DFT results

r2SCAN meta-GGA gives Ni$_{3}$Pd$_{13}$ (Amm2, no. 38) a states at the Fermi level of 0.86 per eV per atom.

r2SCAN meta-GGA predicts that AlAuCe (Pnma, no. 62) has a mean Bader charge (Ce) of 1.44 e, a mean Bader charge (Au) of -2.43 e and a mean Bader charge (Al) of 0.99 e.

HSE06 hybrid DFT predicts that Ag$_{2}$CdGeTe$_{4}$ (I-4, no. 82) has a theoretical band gap of 0.82 eV.

r2SCAN+U gives K$_{2}$MoO$_{6}$P (Fmm2, no. 42) an electrons per atom (filled shells, O 2p) of 4.9 and a band centre from the valence band top (filled shells, O 2p) of -3.60 eV.

r2SCAN+rVV10 gives Ca$_{6}$NSeSn$_{2}$ (Fm-3m, no. 225) an interband ε2 (3 eV) of 12 and an interband ε2 (5 eV) of 4.6.

r2SCAN+rVV10 predicts that AsLa$_{6}$P$_{2}$Se$_{3}$ (C2/m, no. 12) has a width of hyperbolic range of 0.00 eV and a mean interband ε2 from 800 to 2500 nm of 2.8.

r2SCAN meta-GGA gives Ta3Ru4Zn (P4/mmm) a states at Fermi level with spin-orbit coupling of 0.46 per eV per atom and a cohesive energy with spin-orbit coupling of 6.53 eV/atom.

r2SCAN+rVV10 gives CuInMnTe$_{3}$ (Cm, no. 8) a theoretical least direct gap slope with log volume of -4.02 eV, a log moment slope with log volume of 0.18 and a hydrostatic bulk modulus of 48.1 GPa.